{"compound": "bare Ir(111)", "system": "etch step NF3(g) → F (on 1 Ir) + NF2 (on 1 Ir) (NF3 breaking its N-F bond), 1.02 nm² cell", "method": "r2SCAN+rVV10", "Bader atomic charge of the reacting iridium atom in the transition-state structure [e]": 0.01, "Bader atomic charge of the reacting nitrogen atom in the transition-state structure [e]": 0.59, "Bader atomic charge of the reacting fluorine atom in the transition-state structure [e]": -0.37}